Computed values

compound & case & functional & magnesium 3s content of the orbital vacated by vertical electron removal [%] & proportion of the orbital vacated on vertical ionisation lying outside the occupied shells of the free atoms [%] & root-mean-square orbital radius r_rms of the electron removed by vertical ionization [Å] \\
\hline
gaseous Mg(OMe) & name: methoxomagnesium & ωB97M-V//ωB97X-D3(BJ) & 82 & 12 & 1.8 \\